DFT results

At the EV93 level, CsK3Se4Zn2 [Cm] shows a one-third of the trace of the high-frequency dielectric tensor of 3.978 and an isotropically averaged refractive index n(λ → ∞) of 1.995.
According to r²SCAN+D3(BJ), PS2ScSe2 [C2] (remark: doubtful) has a one-third of the trace of the high-frequency dielectric tensor of 6.723 and an isotropically averaged refractive index n(λ → ∞) of 2.593.
According to AM05, rubidium lithium molybdate (RbLiMoO4) [I-4] has a one-third of the trace of the high-frequency dielectric tensor of 2.595, an isotropically averaged refractive index n(λ → ∞) of 1.611, an optical birefringence (extraordinary minus ordinary) of 0.009 and a wavenumber of the lowest-lying optical phonon at the Brillouin zone centre (negative if imaginary) of 73.21 cm^-1.
According to r²SCAN, BiGaO3 [Pcca] (+2.4% uniaxial strain along [001], other dimensions held) has a one-third of the trace of the high-frequency dielectric tensor of 4.722 and an isotropically averaged refractive index n(λ → ∞) of 2.173.
According to r²SCAN, Ac2Ba2BrIO4 [Amm2] has a one-third of the trace of the high-frequency dielectric tensor of 3.776 and an isotropically averaged refractive index n(λ → ∞) of 1.943.
According to r²SCAN, Lu2S2Se [Immm] has a one-third of the trace of the high-frequency dielectric tensor of 5.942 and an isotropically averaged refractive index n(λ → ∞) of 2.438.
At the GGA-PBEsol level, Ga3N7Sc4 [R3m] (on the lattice of Sc4In3N7) (remark: doubtful) shows a one-third of the trace of the high-frequency dielectric tensor of 10.77 and an isotropically averaged refractive index n(λ → ∞) of 3.282.
At the r²SCAN level, AuBiCsNa [Ama2] (remark: doubtful) shows a one-third of the trace of the high-frequency dielectric tensor of 9.690 and an isotropically averaged refractive index n(λ → ∞) of 3.113.
At the AM05 level, Bi2CaO6Sr [R3] shows a one-third of the trace of the high-frequency dielectric tensor of 4.922, an isotropically averaged refractive index n(λ → ∞) of 2.219 and an optical birefringence (extraordinary minus ordinary) of 0.005.
At the r²SCAN+D3(BJ) level, wurtzite-derived N3PZn2 shows a one-third of the trace of the high-frequency dielectric tensor of 5.020 and an isotropically averaged refractive index n(λ → ∞) of 2.240.
At the r²SCAN level, CdMgSe4Zn2 [I-42m] shows a one-third of the trace of the high-frequency dielectric tensor of 5.783 and an isotropically averaged refractive index n(λ → ∞) of 2.405.
According to GGA-PBEsol, Cs2ThCl5I [I4mm] has a one-third of the trace of the high-frequency dielectric tensor of 2.982, an isotropically averaged refractive index n(λ → ∞) of 1.727 and an optical birefringence (extraordinary minus ordinary) of 0.027.
According to AK13, Ruddlesden–Popper K2O7SrTa2 (at 9 GPa) has a one-third of the trace of the high-frequency dielectric tensor of 3.760, an isotropically averaged refractive index n(λ → ∞) of 1.939 and an optical birefringence (extraordinary minus ordinary) of -0.100.
According to GGA-PBEsol, AgCs3O [P6_3/mmc] has a one-third of the trace of the high-frequency dielectric tensor of 5.391 and an isotropically averaged refractive index n(λ → ∞) of 2.322.
At the AK13 level, At2Cs2F2Pb [I4/mmm] (at 1.5 GPa) shows a one-third of the trace of the high-frequency dielectric tensor of 3.641, an isotropically averaged refractive index n(λ → ∞) of 1.908 and an optical birefringence (extraordinary minus ordinary) of 0.355.
At the PBEsol+U level, Be2PbTe4Zn [P3m1] (remark: doubtful) shows a one-third of the trace of the high-frequency dielectric tensor of 9.957 and an isotropically averaged refractive index n(λ → ∞) of 3.155.